Computed values

With DFT-PBE, we obtain for yttrium boride (YB₄) [No. 127] a density of states within about 0.4 eV of the Fermi level of 0.112 states/eV per atom.